compound; theory; remark; result
the reaction COH* → CO* + H* on Si-terminated NiSi2(111); harmonic transition-state theory on r2SCAN+rVV10//rev-vdW-DF2; the same calculation in rev-vdW-DF2 missed its lab check on barriers; "200 °C forward rate constant, log10(k/s⁻¹) 8.5; 300 °C forward rate constant, log10(k/s⁻¹) 9.2; 400 °C forward rate constant, log10(k/s⁻¹) 9.8; 300 °C reverse rate constant per site at unit coverages, log10(k/s⁻¹) -0.4"
dissociation of adsorbed CH3CH(CH3)OH into adsorbed CH3CH(CH3)O and H on W(110); harmonic transition-state theory on rev-vdW-DF2; this method missed its lab check on barriers; "200 °C forward rate constant, log10(k/s⁻¹) 11.2; 300 °C forward rate constant, log10(k/s⁻¹) 11.5; 400 °C forward rate constant, log10(k/s⁻¹) 11.6; 300 °C reverse rate constant per site at unit coverages, log10(k/s⁻¹) -2.2; log10 of the probability of reaction per surface impingement from the gas at 300 °C 0.0"